Calculated properties

Q: What does DFT (r2SCAN) give for trigonal Li6O4 (P3_112)?
A: The E_f is -1.71 eV/atom.

Q: What does DFT (r2SCAN) give for cristobalite-type boron phosphate?
A: The E_f is -2.47 eV/atom.